{"compound": "CoPtNi2Al2", "space_group": "P4mm", "system": "Ru substituting for Co, 1 in 4", "method": "HSE", "near-Fermi-level density of states (DOS, window half-width ≈ 0.4 eV) [states/eV per atom]": 0.332, "spin polarization near EF [%]": -0.08, "net spin magnetisation per cell [μB]": 6.661, "max. atomic spin moment ms [μB]": 2.142}
{"compound": "Ag5Al7", "space_group": "Pm", "system": "Au_Ag (site 4 of 5), 1 of 10 replaced", "method": "LDA", "near-Fermi-level density of states (DOS, window half-width ≈ 0.4 eV) [states/eV per atom]": 0.321}
{"compound": "Ni3Cu", "space_group": "I4/mmm", "system": "neutral B interstitial, 32-atom cell", "method": "r²SCAN", "near-Fermi-level density of states (DOS, window half-width ≈ 0.4 eV) [states/eV per atom]": 0.985, "spin polarization near EF [%]": -63.57, "net spin magnetisation per cell [μB]": 11.88, "max. atomic spin moment ms [μB]": 0.653}
{"compound": "Ta2Ti3WRu6", "space_group": "Immm", "method": "optB88-vdW", "near-Fermi-level density of states (DOS, window half-width ≈ 0.4 eV) [states/eV per atom]": 0.716}
{"compound": "CaAu5Ge2", "space_group": "Immm", "method": "r²SCAN", "near-Fermi-level density of states (DOS, window half-width ≈ 0.4 eV) [states/eV per atom]": 0.308}
{"compound": "Pt2ZnGa2", "space_group": "P-3m1", "system": "Ag_Pt, 5.56% Ag doping", "method": "HSE", "near-Fermi-level density of states (DOS, window half-width ≈ 0.4 eV) [states/eV per atom]": 0.270}
{"compound": "La6SnP2Se3", "space_group": "P-1", "system": "V_P[0], 36-atom host supercell", "method": "r2SCAN+SOC", "near-Fermi-level density of states (DOS, window half-width ≈ 0.4 eV) [states/eV per atom]": 0.425}
{"compound": "La4PdPt3Ge4N4", "space_group": "I-42m", "method": "GGA-PBEsol", "near-Fermi-level density of states (DOS, window half-width ≈ 0.4 eV) [states/eV per atom]": 0.357, "enthalpy of mixing ΔH_mix from the P4/nmm end members LaPdGeN and LaPtGeN [meV per atom]": -3.726}
{"compound": "BaNi2Cu3", "space_group": "Cmcm", "system": "Mn substituting for Ni, 1 in 8", "method": "HSE", "near-Fermi-level density of states (DOS, window half-width ≈ 0.4 eV) [states/eV per atom]": 0.255, "spin polarization near EF [%]": 6.21, "net spin magnetisation per cell [μB]": 8.497, "max. atomic spin moment ms [μB]": 4.175}
{"compound": "Ag3Ge", "space_group": "P63/mmc", "method": "GGA-PBEsol", "near-Fermi-level density of states (DOS, window half-width ≈ 0.4 eV) [states/eV per atom]": 0.288}
{"compound": "TiNb2Ge6", "space_group": "C222", "system": "Sn_Ge (next to 5 Ge, 2 Nb and 3 Ti), 1 of 24 replaced", "method": "GGA-PBEsol", "near-Fermi-level density of states (DOS, window half-width ≈ 0.4 eV) [states/eV per atom]": 0.337}
{"compound": "ZrNi6Si4", "space_group": "P-6m2", "system": "Al_Si (6-fold site), 1 of 12 replaced", "method": "HSE", "near-Fermi-level density of states (DOS, window half-width ≈ 0.4 eV) [states/eV per atom]": 0.351}
{"compound": "ZrAg2In", "space_group": "Fm-3m", "system": "V_In[0], 32-atom host supercell", "method": "r2SCAN-L", "near-Fermi-level density of states (DOS, window half-width ≈ 0.4 eV) [states/eV per atom]": 0.402}
{"compound": "Hf3Co2Si3", "space_group": "Cmcm", "method": "r²SCAN", "near-Fermi-level density of states (DOS, window half-width ≈ 0.4 eV) [states/eV per atom]": 0.664}
{"compound": "Ca6Mg2N", "space_group": "Fm-3m", "system": "neutral Ca vacancy, 36-atom cell", "method": "HSEsol", "near-Fermi-level density of states (DOS, window half-width ≈ 0.4 eV) [states/eV per atom]": 0.642}
{"compound": "Sc2CuSe", "space_group": "P21/m", "system": "S_Se, 1 of 8 replaced", "method": "LDA", "near-Fermi-level density of states (DOS, window half-width ≈ 0.4 eV) [states/eV per atom]": 0.737}
{"compound": "Pd9CuIn2", "space_group": "P4/mmm", "system": "V_Pd[0] (site 1 of 4), 24-atom host supercell", "method": "GGA-PBEsol", "near-Fermi-level density of states (DOS, window half-width ≈ 0.4 eV) [states/eV per atom]": 0.796}
{"compound": "Y3Sc3IrTe2", "space_group": "P31m", "method": "r²SCAN", "near-Fermi-level density of states (DOS, window half-width ≈ 0.4 eV) [states/eV per atom]": 0.915}
{"compound": "CaLa3Ti4O12", "space_group": "Pm", "system": "V_O[0] (site 1 of 8), 40-atom host supercell", "method": "HSE", "near-Fermi-level density of states (DOS, window half-width ≈ 0.4 eV) [states/eV per atom]": 0.306}
{"compound": "PbO2", "space_group": "Pnma", "method": "r2SCAN+SOC", "remark": "doubtful: the average over energy may be far from the value at the Fermi level itself, and can even change the other way", "near-Fermi-level density of states (DOS, window half-width ≈ 0.4 eV) [states/eV per atom]": 0.540}
{"compound": "NbFeIr2", "space_group": "P4/mmm", "system": "Cr substituting for Nb, 1 in 8", "method": "r²SCAN", "remark": "doubtful", "near-Fermi-level density of states (DOS, window half-width ≈ 0.4 eV) [states/eV per atom]": 0.703, "spin polarization near EF [%]": -13.74, "net spin magnetisation per cell [μB]": 15.43, "max. atomic spin moment ms [μB]": 2.625}
{"compound": "Ag5Al2", "space_group": "P-1", "method": "HSEsol", "near-Fermi-level density of states (DOS, window half-width ≈ 0.4 eV) [states/eV per atom]": 0.237}
{"compound": "Ca2Ag6Zn", "space_group": "P-3m1", "method": "GGA-PBEsol", "near-Fermi-level density of states (DOS, window half-width ≈ 0.4 eV) [states/eV per atom]": 0.376}
{"compound": "ZrCoSiGe", "space_group": "R3m", "method": "LDA (VWN)", "near-Fermi-level density of states (DOS, window half-width ≈ 0.4 eV) [states/eV per atom]": 0.566}